formula & space group & system & functional & result \\
\hline
Ba2CaWO6 & No. 12 & -1% uniaxial strain along [001] & GGA-PBEsol & low-frequency dielectric constant 28.0 \\
MoWF10 & No. 2 & - & r2SCAN+rVV10 & density 4.957 g/cc; mean distance to the closest neighbouring atom 1.866 Å; unit-cell parameter a 4.872 Å; b-axis length 5.248 Å; lattice parameter c 7.407 Å; mean bond length at the Mo site for 6-fold coordination 1.932 Å \\
In4Sn & No. 12 & +0.75% biaxial strain in the (001) plane & r²SCAN & unit-cell parameter a 5.632 Å; b-axis length 3.516 Å; lattice parameter c 13.52 Å; density 7.171 g/cc; mean distance to the closest neighbouring atom 3.256 Å; d_min(In–first shell) 3.244 Å \\
NbCo4Al & No. 216 & +1.5% uniaxial strain along [001], other dimensions held & r²SCAN & softest optical mode frequency at q = 0 (negative if unstable) 26.04 1/cm \\
Zr2Au4ZnAl & No. 164 & - & PET-OMat-S (machine-learned potential) & volume 18.8 Å^3/atom \\
Mg5Se3Te2 & No. 44 & - & HSE & softest optical mode frequency at q = 0 (negative if unstable) 45.06 1/cm \\
KNbS3 & No. 148 & - & r²SCAN & density 2.945 g/cc; mean distance to the closest neighbouring atom 2.532 Å; unit-cell parameter a 6.602 Å; lattice parameter c 20.45 Å; avg. NN distance at the S site (2 neighbors) 2.463 Å \\
TiW2NbC4 & No. 25 & - & optPBE-vdW & volume 10.7 Å^3/atom \\